Computed values

[DD-PBE0 on HSE06 geometries] A-type La₂O₃, Zr–H defect pair (Zr_{La}–Hᵢ), charge +1, spin 1/2, about C1 symmetry, nucleus: La with 7 O at 2.33 to 2.87 Å and 1 H at 2.69 Å, 2.69 Å from the atom with the most spin (remark: hardly checked against measurements for such a metal; this charge is never the stable one; the isotropic part lacks core polarization): ¹³⁹La Fermi contact hyperfine coupling = 32.2 MHz, ¹³⁹La dipolar hyperfine term A_dip (A∥ = A_iso + 2A_dip) = 7.13 MHz